DFT results

the neodymium oxide (0001)/CaMg2As2(0001) interface was studied in r2SCAN+rVV10, where its ideal work of separation equals 1.02 J/m2, its minimum interfacial distance equals 2.02 Å and its interface dipole (ID) equals 0.210 eV.

Within r2SCAN+rVV10, Al2Si3C4O (P2_1) (partner: Ag(111)) is found to have an adhesion energy per unit area on Ag(111) calculated with r2SCAN+rVV10 of 1.27 J/m2, a ratio of work of adhesion to work of cohesion for the interface with Ag(111) (DFT, r2SCAN+rVV10) of 0.54 and a r2SCAN+rVV10 interfacial energy with Ag(111) of 2.00 J/m2.

R-3m Bi(01-12) on Pnma BiF3(100) was studied in r2SCAN+rVV10 (remark: this method failed a lab check: work of separation), where its ideal work of separation equals 0.407 J/m2.

Within r²SCAN, ZrTi3Fe4Sb4 (P-43m) is found to have a rigidity modulus of 66 GPa and an E-modulus of 164 GPa.

Within r2SCAN+rVV10, I4/mmm Hf3Te2(001) on P4/nmm LaOCl(001) (remark: this method failed a lab check: work of separation) is found to have an ideal work of separation of 0.240 J/m2.

vanadium(110) deposited on dititanium nitride (110) (anti-rutile structure) was studied in r2SCAN+rVV10, where its ideal work of separation equals 4.15 J/m2, its work of adhesion (limited to the metal's work of cohesion) equals 4.15 J/m2, its contact angle θ equals 65.2 deg and its equilibrium interface separation deq equals 1.21 Å.

magnesium bromide (0001) with an YGe(010) overlayer was studied in r2SCAN+rVV10 with HSE06 band edges (remark: this method failed a lab check: a barrier's change between two metals on one substrate), where its φBn equals -0.109 eV and its φBp equals 5.57 eV.

H-doped Ni at 600 K was studied in r²SCAN, where its segregation free energy at grain boundaries (ΔF_seg) equals -0.286 eV, its segregation energy at the most favorable site equals -0.306 eV and its change in crystal volume due to one solute atom equals 2.16 Å3.